At the r²SCAN with HSE06 band edges level, NbRh on an a-Al2O3 substrate (remark: a learned potential made the glass; doubtful) shows a hole barrier of 4.17 eV.
According to r²SCAN+rVV10, a film of CaZn2P2 (0001) [P-3m1] on GaP (111)B [F-43m] has a work of separation of 1.30 J/m², a shortest distance across of 2.25 Å and an interface dipole of 0.0792 eV.
At the r²SCAN+rVV10 with HSE06 band edges level, I4/mmm TaNi2(110) on Fm-3m MgSe(100) (remark: this method failed a lab check: a barrier's change between two metals on one substrate) shows an electron barrier of 0.275 eV and a hole barrier of 2.26 eV.
According to r²SCAN+rVV10, P-3m1 Rb2PtC2(10-10) on P63mc ZnO(11-20) has a work of separation of 0.707 J/m², a shortest distance across of 2.63 Å and an interface dipole of -2.90 eV.
At the r²SCAN+rVV10 level, a film of K3Bi (0001) [P6_3/mmc] on Si (111) [Fd-3m] shows a shortest distance across of 2.71 Å.
At the r²SCAN+rVV10 level, KTaO3 (110) (cubic perovskite type) with a Rh (001) overlayer (remark: this method failed a lab check: a work of adhesion's change between two substrates) shows a work of separation of 1.36 J/m², a work of adhesion (at most twice the metal's surface energy) of 1.36 J/m² and a contact angle of 124 degrees.
At the r²SCAN+rVV10 level, a film of Cu2O (110) [Pn-3m] on K3AuO (110) [Pm-3m] shows a work of separation of 1.47 J/m², a shortest distance across of 1.79 Å and an interface dipole of 3.24 eV.
At the r²SCAN+rVV10 level, a film of Fe3Al2Si4 (010) [Cmcm] on ZrSiS (001) [P4/nmm] shows a work of separation of 1.04 J/m², a shortest distance across of 2.26 Å and a contact potential of -0.774 eV.